According to ωB97M-V//ωB97X-D3(BJ), gaseous SnCl2I2 (name: dichlorodiiodotin) (remark: not checked against measurements) has a vertical IP of 10.04 eV, an IE_ad of 9.67 eV and an adiabatic electron affinity of 2.71 eV.
At the r²SCAN-D4//ωB97X-D3(BJ) level, gaseous IrOCl2 (name: dichlorooxoiridium) (remark: not checked against measurements) shows a vertical IP of 9.54 eV, an IE_ad of 9.46 eV, an adiabatic electron affinity of 2.64 eV and a vertical detachment energy (VDE) of the anion of 3.17 eV.